Calculated properties

Cs2ThTe3 (space group C2/m, #12) by HSE06 → κ_lat (a axis, 300 K, HSE06 BTE) 0.47 W m-1 K-1, lattice thermal conductivity κb at 300 K from HSE06 BTE calculations 0.37 W m-1 K-1, BTE-predicted c-direction phonon thermal conductivity κph at 300 K in HSE06 0.36 W m-1 K-1, mean free path above which phonons carry half of the heat at 300 K (Boltzmann transport, HSE06) 4.2 nm, mean phonon thermal conductivity κph at 300 K for isotopically pure material (Boltzmann transport, HSE06) 0.39 W m-1 K-1, 4-phonon scattering normalised by total scattering for heat-transporting modes at 300 K (phonon Boltzmann equation, HSE06 hybrid DFT) 25.5 %
NaBi2FeO6 (space group R3, #146) by HSE06 → mean free path above which phonons carry half of the heat at 300 K (Boltzmann transport, HSE06) 41.2 nm, 4-phonon scattering normalised by total scattering for heat-transporting modes at 300 K (phonon Boltzmann equation, HSE06 hybrid DFT) 9.0 %